DFT results

At the r2SCAN level, monoclinic Ca₂H(BH₄)₃ in C2, monoclinic shows a ΔH_f of -0.39 eV atom⁻¹.
According to r²SCAN+U+rVV10, Cs₂AgCrCl₆ double perovskite in Fm3̄m, cubic has a ΔH_f of -1.69 eV atom⁻¹.
At the r2SCAN level, AgMnTe2 in Pna21 shows a ΔH_f of -0.26 eV atom⁻¹.
According to r²SCAN+rVV10, cubic RbTlCl₃ in Fm3̄m, cubic has a ΔH_f of -1.54 eV atom⁻¹.